First-principles data

[LDA] Pt [R-3m]: density of electronic states g(E) within roughly 0.2 eV on either side of the Fermi level = 1.857 states/eV per atom, average Fermi velocity = 3.492 10⁵ m/s, intraband plasma frequency ω_p (isotropic average) = 7.378 eV, in-plane Drude plasma frequency = 7.847 eV, bare c-axis plasma frequency ω_p,c = 6.338 eV, ρ × λ (directional average) = 4.303 10⁻¹⁶ Ω m² [expt.: Pt (fcc, Fm-3m): plasma energy 5.15 eV (optical)]
[HSEsol] rhombohedral Ag2InSnSb2 (silver indium tin antimonide) [R3m], under uniaxial strain of -2.25% in the [0001] direction, other dimensions fixed: density of electronic states g(E) within roughly 0.2 eV on either side of the Fermi level = 0.272 states/eV per atom, elastic strain energy = 3.094 meV/atom, applied uniaxial stress (σ > 0 for tension) = -1.803 GPa
[LDA] rhombohedral Zr2NaPTe2 [R-3m], cell parameters taken from NaZr2AsTe2: density of electronic states g(E) within roughly 0.2 eV on either side of the Fermi level = 0.292 states/eV per atom
[HSE06] tetragonal MnFe2ZnN (manganese iron zinc nitride) [P4/mmm], +1% (110) biaxial strain: density of electronic states g(E) within roughly 0.2 eV on either side of the Fermi level = 0.227 states/eV per atom, degree of spin polarisation around E_F = -51.55 %, highest spin magnetic moment among all atomic sites = 3.525 Bohr magnetons, elastic strain energy = -0.063 meV/atom, mean in-plane normal stress in the tension-positive convention = 0.932 GPa
[BEEF-vdW] orthorhombic HfTi2C (hafnium titanium carbide) [Cmmm], cell parameters taken from HfTi2O: density of electronic states g(E) within roughly 0.2 eV on either side of the Fermi level = 0.847 states/eV per atom, average Fermi velocity = 2.851 10⁵ m/s
[PBEsol+D3(BJ)] tetragonal BaAgN2 (barium silver nitride) [P4/mmm]: density of electronic states g(E) within roughly 0.2 eV on either side of the Fermi level = 1.002 states/eV per atom, average Fermi velocity = 3.268 10⁵ m/s
[HSE06] cubic Sc-Ir-Ag compound Sc2IrAg [Fm-3m]: density of electronic states g(E) within roughly 0.2 eV on either side of the Fermi level = 0.397 states/eV per atom, average Fermi velocity = 6.438 10⁵ m/s
[r2SCAN+SOC] tetragonal Mg2PbSiBi4 [I-4]: density of electronic states g(E) within roughly 0.2 eV on either side of the Fermi level = 0.135 states/eV per atom